Simulation summary

1. monoclinic MgGa$_{2}$GeO$_{6}$ (space group C2/c, monoclinic): DFT (r2SCAN) total (electronic + ionic) dielectric constant 11.8
2. monoclinic AgZnGaSe$_{3}$ (space group Cm, monoclinic): r2SCAN and r2SCAN+rVV10 total (electronic + ionic) dielectric constant 10.3